## bare Si0.5Ge0.5(100) slab with surface dimers buckled in a p(2 × 2) pattern, Cl atom (bonded to Si of the surface) of reacted Si2Cl6 (split into Cl5Si2 (on Ge) and Cl (on Si)), coverage 0.82 × 10¹⁴ cm⁻²
r²SCAN on r²SCAN+rVV10 geometries results
remark: one random arrangement of the alloy; other products may be lower
Bader charge of Cl (ground state): -0.76 e
Bader charge of Cl (with the core hole, counting its charge): -0.04 e
adsorbate's gain of Bader electrons with the core hole (which overstates the charge transfer): 0.17